Simulation summary

When a-InGaZnO (In:Ga:Zn = 2:1:2) with one O atom replaced by F (fourfold-coordinated O site, originally 1.88 Å from Zn, 2.07 Å from Ga, 2.16 and 2.34 Å from two In) is calculated with HSE06 hybrid DFT (remark: a learned potential made the glass; not checked against measurements; one site in one model), the reaction energy of filling the O vacancy (negative if favourable) (from ½F2, charge 0 when empty and +1 when filled, Fermi level at the conduction band minimum) is -4.72 eV and the reaction energy of filling the O vacancy (negative if favourable) (from ½F2, charge +2 when empty and +1 when filled, Fermi level at the conduction band minimum) is -4.05 eV. When O vacancy in amorphous In–Zn–O with a cation ratio In:Zn of 1:1 (162-atom cell, configuration 5, Fermi energy at the conduction band edge, ½O2 reference) is calculated with HSE06 (relaxed in HSE06) (remark: a learned potential made the glass; not checked against measurements; the highest saddle's energy is only estimated; corrected for the glass's own relaxation), the lowest formation energy plus long-range migration barrier (charge +2) is 2.84 eV.